The reaction N-MoCl4* + N2H4 → N-MoCl3(NHNH2)* + HCl (co-reactant's ligand exchange; following N-H* + MoCl5 → N-MoCl4* + HCl; the grafted Mo is bonded to one N of the surface; one surface proton has also moved) on β-Si₃N₄(0001) bearing 6.0 NH₂ groups and 6.0 NH groups per nm² (1.50 nm² supercell) was studied in r2SCAN+rVV10 (remark: the saddle may be that of another motion), where its zero-point energy correction to the activation energy from the adsorbed state equals -0.17 eV and its zero-point energy correction to the transition-state energy relative to the separated reactants equals -0.08 eV.